DFT results

formula  space group  theory  net moment [μB/atom]  experiment
Ru2FeSn  Fm-3m  r2SCAN meta-GGA  1.08  saturation moment per atom 0.825 μB (Heusler, 77 K, in a field of 7 kOe)